Calculations on Pd3PtAg2S6 (P-3m1) with r2SCAN+SOC yield an enthalpy of mixing ΔH_mix from the P-3m1 end members Pd2AgS3 and Pt2AgS3 of -9.944 meV/atom.